Relaxed structures from a DFT study of the ligand transfer O* + WOF4 → O-WOF3* + F*, which hands F to a top Mg atom (originally bonded to 5 O) on bare MgO(100)

They can include metastable forms and reference structures, such as a clean host or a free molecule. Learned potentials proposed many of the starting structures, and made any amorphous part.

A slab (F4Mg48O49W), relaxed in r2SCAN+rVV10 with the first 32 atoms held:
102
Lattice="11.8655 0 0 0 11.8655 0 0 0 20" pbc="T T F"
O 1.464 1.476 6
O 4.431 1.476 6
O 7.397 1.476 6
O 10.364 1.476 6
Mg 2.948 2.96 6.04
Mg 5.915 2.96 6.04
Mg 8.881 2.96 6.04
Mg 11.847 2.96 6.04
O 1.464 4.442 6
O 4.431 4.442 6
O 7.397 4.442 6
O 10.364 4.442 6
Mg 2.948 5.926 6.04
Mg 5.915 5.926 6.04
Mg 8.881 5.926 6.04
Mg 11.847 5.926 6.04
O 1.464 7.408 6
O 4.431 7.408 6
O 7.397 7.408 6
O 10.364 7.408 6
Mg 2.948 8.892 6.04
Mg 5.915 8.892 6.04
Mg 8.881 8.892 6.04
Mg 11.847 8.892 6.04
O 1.464 10.375 6
O 4.431 10.375 6
O 7.397 10.375 6
O 10.364 10.375 6
Mg 2.948 11.859 6.04
Mg 5.915 11.859 6.04
Mg 8.881 11.859 6.04
Mg 11.847 11.859 6.04
Mg 1.467 1.473 8.116
Mg 4.428 1.473 8.121
Mg 7.394 1.481 8.141
Mg 10.373 1.466 8.114
O 2.948 2.958 8.114
O 11.845 2.957 8.114
Mg 1.465 4.442 8.111
Mg 4.436 4.439 8.142
Mg 7.395 4.439 8.066
Mg 10.359 4.442 8.141
O 2.947 5.93 8.112
O 11.845 5.927 8.114
Mg 1.464 7.413 8.116
Mg 4.42 7.418 8.114
Mg 7.397 7.405 8.14
Mg 10.373 7.418 8.115
O 2.944 8.896 8.11
O 5.912 8.89 8.114
O 8.882 8.89 8.114
O 11.851 8.896 8.109
Mg 1.466 10.376 8.111
Mg 4.428 10.377 8.116
Mg 7.397 10.376 8.112
Mg 10.368 10.375 8.116
O 2.945 11.855 8.11
O 5.913 11.858 8.113
O 8.885 11.858 8.112
O 11.851 11.854 8.11
O 5.934 2.979 8.162
O 8.863 2.977 8.16
O 5.932 5.908 8.161
O 8.862 5.907 8.162
O 4.397 1.442 10.215
O 10.401 1.439 10.217
O 1.465 1.476 10.229
O 7.408 1.464 10.208
Mg 0.002 2.956 10.197
Mg 2.934 2.959 10.199
O 1.462 4.443 10.227
O 10.363 4.438 10.218
O 4.42 4.453 10.208
Mg -0.001 5.927 10.198
Mg 2.926 5.927 10.196
O 1.464 7.41 10.229
O 4.394 7.446 10.217
O 7.393 7.408 10.218
O 10.4 7.445 10.211
Mg 2.94 8.901 10.197
Mg 5.912 8.912 10.197
Mg 8.882 8.91 10.198
Mg 11.855 8.9 10.196
O 1.465 10.376 10.231
O 4.431 10.376 10.229
O 7.398 10.372 10.227
O 10.365 10.374 10.229
Mg 5.914 11.844 10.199
Mg 8.882 11.836 10.195
Mg 2.943 11.854 10.197
Mg 11.856 11.851 10.197
Mg 8.989 2.836 10.276
Mg 5.809 2.853 10.335
Mg 5.791 6.034 10.273
Mg 8.997 6.041 10.284
O 7.4 4.445 10.574
F 6.076 3.12 12.311
F 8.721 3.075 12.386
F 6.031 5.766 12.389
O 8.721 5.766 12.449
W 7.503 4.548 12.466
F 7.271 4.311 14.292

A slab (F4Mg48O49W), relaxed in r2SCAN+rVV10 with the first 32 atoms held:
102
Lattice="11.8655 0 0 0 11.8655 0 0 0 20" pbc="T T F"
O 1.464 1.476 6
O 4.431 1.476 6
O 7.397 1.476 6
O 10.364 1.476 6
Mg 2.948 2.96 6.04
Mg 5.915 2.96 6.04
Mg 8.881 2.96 6.04
Mg 11.847 2.96 6.04
O 1.464 4.442 6
O 4.431 4.442 6
O 7.397 4.442 6
O 10.364 4.442 6
Mg 2.948 5.926 6.04
Mg 5.915 5.926 6.04
Mg 8.881 5.926 6.04
Mg 11.847 5.926 6.04
O 1.464 7.408 6
O 4.431 7.408 6
O 7.397 7.408 6
O 10.364 7.408 6
Mg 2.948 8.892 6.04
Mg 5.915 8.892 6.04
Mg 8.881 8.892 6.04
Mg 11.847 8.892 6.04
O 1.464 10.375 6
O 4.431 10.375 6
O 7.397 10.375 6
O 10.364 10.375 6
Mg 2.948 11.859 6.04
Mg 5.915 11.859 6.04
Mg 8.881 11.859 6.04
Mg 11.847 11.859 6.04
Mg 1.465 1.473 8.117
Mg 4.425 1.47 8.118
Mg 7.397 1.477 8.135
Mg 10.37 1.47 8.117
O 2.948 2.957 8.114
O 11.847 2.957 8.113
Mg 1.465 4.442 8.113
Mg 4.433 4.442 8.135
Mg 7.398 4.442 8.089
Mg 10.362 4.442 8.135
O 2.948 5.928 8.113
O 11.847 5.928 8.114
Mg 1.465 7.412 8.117
Mg 4.425 7.415 8.117
Mg 7.397 7.407 8.135
Mg 10.37 7.415 8.117
O 2.945 8.895 8.112
O 5.912 8.892 8.114
O 8.883 8.891 8.114
O 11.85 8.895 8.112
Mg 1.465 10.375 8.114
Mg 4.428 10.375 8.117
Mg 7.398 10.375 8.113
Mg 10.367 10.375 8.117
O 2.945 11.855 8.113
O 5.912 11.859 8.113
O 8.883 11.859 8.114
O 11.85 11.855 8.112
O 5.93 2.975 8.153
O 8.865 2.975 8.153
O 5.93 5.91 8.153
O 8.865 5.909 8.153
O 1.465 1.476 10.231
O 4.406 1.451 10.219
O 7.398 1.468 10.216
O 10.389 1.451 10.22
Mg 2.935 2.959 10.197
Mg 11.861 2.959 10.196
O 1.465 4.442 10.229
O 4.423 4.442 10.215
O 10.371 4.442 10.215
Mg 2.934 5.926 10.197
Mg 11.86 5.926 10.196
O 1.465 7.409 10.231
O 4.406 7.434 10.219
O 7.397 7.416 10.215
O 10.389 7.434 10.219
Mg 2.943 8.897 10.197
Mg 5.914 8.906 10.196
Mg 8.881 8.906 10.197
Mg 11.852 8.897 10.197
O 1.465 10.375 10.233
O 4.431 10.375 10.231
O 7.398 10.375 10.229
O 10.364 10.375 10.231
Mg 5.914 11.845 10.196
Mg 8.881 11.845 10.196
Mg 2.943 11.854 10.197
Mg 11.852 11.854 10.197
Mg 5.832 2.877 10.262
Mg 8.963 2.877 10.263
Mg 5.832 6.008 10.262
Mg 8.963 6.008 10.261
O 7.397 4.442 10.541
F 6.062 3.107 12.382
F 8.733 3.107 12.382
F 6.062 5.779 12.383
F 8.733 5.779 12.383
W 7.398 4.443 12.595
O 7.398 4.442 14.296

A slab (F4Mg48O49W), relaxed in r2SCAN+rVV10 with the first 32 atoms held:
102
Lattice="11.8655 0 0 0 11.8655 0 0 0 20" pbc="T T F"
O 1.464 1.476 6
O 4.431 1.476 6
O 7.397 1.476 6
O 10.364 1.476 6
Mg 2.948 2.96 6.04
Mg 5.915 2.96 6.04
Mg 8.881 2.96 6.04
Mg 11.847 2.96 6.04
O 1.464 4.442 6
O 4.431 4.442 6
O 7.397 4.442 6
O 10.364 4.442 6
Mg 2.948 5.926 6.04
Mg 5.915 5.926 6.04
Mg 8.881 5.926 6.04
Mg 11.847 5.926 6.04
O 1.464 7.408 6
O 4.431 7.408 6
O 7.397 7.408 6
O 10.364 7.408 6
Mg 2.948 8.892 6.04
Mg 5.915 8.892 6.04
Mg 8.881 8.892 6.04
Mg 11.847 8.892 6.04
O 1.464 10.375 6
O 4.431 10.375 6
O 7.397 10.375 6
O 10.364 10.375 6
Mg 2.948 11.859 6.04
Mg 5.915 11.859 6.04
Mg 8.881 11.859 6.04
Mg 11.847 11.859 6.04
Mg 7.359 4.407 8.002
Mg 1.476 1.471 8.124
Mg 10.365 1.458 8.116
O 5.934 2.984 8.063
O 11.829 2.96 8.118
Mg 1.482 4.432 8.125
Mg 10.362 4.434 8.133
O 2.961 5.924 8.134
O 11.838 5.929 8.12
Mg 1.475 7.406 8.121
Mg 4.418 7.417 8.112
Mg 7.396 7.417 8.12
Mg 10.389 7.428 8.101
O 2.945 8.889 8.111
O 5.919 8.886 8.117
O 8.887 8.883 8.119
O 11.85 8.89 8.114
Mg 1.468 10.377 8.108
Mg 4.426 10.39 8.117
Mg 7.397 10.39 8.109
Mg 10.367 10.381 8.117
O 2.936 11.846 8.107
O 11.842 11.847 8.107
O 5.927 11.854 8.119
O 8.879 11.864 8.129
Mg 4.447 1.511 8.155
Mg 7.349 1.519 8.199
O 2.94 2.962 8.159
O 8.849 2.992 8.195
Mg 4.463 4.393 8.196
O 5.96 5.917 8.165
O 8.854 5.9 8.153
O 4.393 1.347 10.179
O 1.41 1.446 10.217
O 10.396 1.437 10.222
Mg 11.836 2.945 10.193
O 1.431 4.451 10.229
O 10.333 4.455 10.238
Mg 0.015 5.928 10.197
Mg 2.948 5.917 10.222
Mg 9.007 6.048 10.167
Mg 5.824 6.074 10.227
O 1.471 7.406 10.238
O 7.415 7.396 10.239
O 10.397 7.438 10.235
O 4.415 7.457 10.232
Mg 0 8.901 10.199
Mg 2.947 8.9 10.197
Mg 5.904 8.936 10.195
Mg 8.887 8.924 10.195
O 1.461 10.362 10.231
O 4.431 10.358 10.226
O 7.402 10.363 10.231
O 10.365 10.368 10.237
Mg 2.934 11.834 10.197
Mg 8.879 11.836 10.214
Mg 11.85 11.843 10.195
Mg 5.92 11.863 10.186
O 7.427 1.471 10.323
Mg 8.981 2.81 10.295
O 4.541 4.537 10.26
Mg 2.778 2.916 10.383
O 7.601 4.689 10.994
Mg 5.236 2.823 11.076
F 3.584 2.907 12.134
F 8.964 3.126 12.48
W 7.496 4.313 12.746
O 6.272 3.13 12.887
F 6.504 5.872 13.027
F 8.417 4.777 14.291

A slab (F4Mg48O49W), relaxed in r2SCAN+rVV10 with the first 32 atoms held:
102
Lattice="11.8655 0 0 0 11.8655 0 0 0 20" pbc="T T F"
O 1.464 1.476 6
O 4.431 1.476 6
O 7.397 1.476 6
O 10.364 1.476 6
Mg 2.948 2.96 6.04
Mg 5.915 2.96 6.04
Mg 8.881 2.96 6.04
Mg 11.847 2.96 6.04
O 1.464 4.442 6
O 4.431 4.442 6
O 7.397 4.442 6
O 10.364 4.442 6
Mg 2.948 5.926 6.04
Mg 5.915 5.926 6.04
Mg 8.881 5.926 6.04
Mg 11.847 5.926 6.04
O 1.464 7.408 6
O 4.431 7.408 6
O 7.397 7.408 6
O 10.364 7.408 6
Mg 2.948 8.892 6.04
Mg 5.915 8.892 6.04
Mg 8.881 8.892 6.04
Mg 11.847 8.892 6.04
O 1.464 10.375 6
O 4.431 10.375 6
O 7.397 10.375 6
O 10.364 10.375 6
Mg 2.948 11.859 6.04
Mg 5.915 11.859 6.04
Mg 8.881 11.859 6.04
Mg 11.847 11.859 6.04
Mg 4.467 7.371 8.001
Mg 1.467 1.487 8.121
Mg 4.442 1.494 8.125
Mg 7.402 1.487 8.124
Mg 10.362 1.479 8.108
O 8.893 2.948 8.108
O 2.95 2.972 8.134
O 11.85 2.957 8.111
Mg 1.457 4.43 8.112
Mg 10.349 4.437 8.117
O 5.89 5.946 8.063
O 8.885 5.938 8.119
O 11.853 5.931 8.117
Mg 1.456 7.408 8.12
Mg 10.349 7.409 8.109
O 8.875 8.89 8.129
O 11.856 8.898 8.119
Mg 1.445 10.4 8.101
Mg 4.439 10.373 8.133
Mg 7.416 10.377 8.115
Mg 10.358 10.379 8.117
O 2.944 11.849 8.12
O 5.914 11.84 8.118
O 8.892 11.853 8.108
O 11.849 11.861 8.115
O 5.911 2.951 8.159
Mg 4.48 4.474 8.196
Mg 7.363 4.458 8.154
O 2.957 5.971 8.165
Mg 7.355 7.36 8.198
O 2.974 8.865 8.152
O 5.882 8.86 8.195
Mg 2.945 0.027 10.198
Mg 11.838 0.011 10.199
O 4.423 1.443 10.229
O 7.428 1.421 10.217
O 1.468 1.482 10.238
O 10.377 1.473 10.231
Mg 8.905 2.946 10.198
Mg 2.957 2.959 10.222
Mg 11.839 2.958 10.197
O 1.417 4.427 10.232
O 7.527 4.405 10.179
O 10.381 4.443 10.226
Mg 2.799 5.835 10.229
Mg 8.877 5.931 10.186
Mg 11.803 5.916 10.195
O 1.478 7.426 10.239
O 10.376 7.413 10.231
Mg 8.903 8.89 10.215
Mg 11.815 8.898 10.195
Mg 2.826 9.019 10.167
O 4.419 10.345 10.238
O 1.435 10.408 10.236
O 7.435 10.406 10.222
O 10.371 10.376 10.238
Mg 5.929 11.847 10.193
Mg 8.895 11.862 10.196
O 4.337 4.551 10.26
O 7.402 7.438 10.324
Mg 6.063 8.992 10.291
Mg 5.957 2.79 10.383
O 4.194 7.615 10.986
Mg 6.051 5.248 11.075
F 5.966 3.596 12.134
F 5.741 8.978 12.494
W 4.559 7.503 12.74
O 5.745 6.282 12.885
F 3.002 6.5 12.998
F 4.074 8.41 14.287
